Computed values

## Mg5ZnO6 [C2/m], shear strain of +3% between the [001] and [010] directions
DFT-PBE results
remark: doubtful
directionally averaged hole effective mass (harmonic mean): 1.726 m0